Computed values

r2SCAN meta-GGA predicts that ruthenium monosilicide (RuSi) (Pm-3m, cubic) (under (001)[100] shear, all other stress components relaxed) has a Ru-Si bond length (most elongated bond of this type) under a shear strain of 0% of 2.523 angstrom, a Ru-Si bond length (most elongated bond of this type) under a shear strain of 1.4% of 2.535 angstrom, a Ru-Si bond length (most elongated bond of this type) under a shear strain of 3.5% of 2.554 angstrom, a Ru-Si bond length (most elongated bond of this type) under a shear strain of 7% of 2.587 angstrom and a Ru-Si bond length (most elongated bond of this type) under a shear strain of 10.5% of 2.622 angstrom.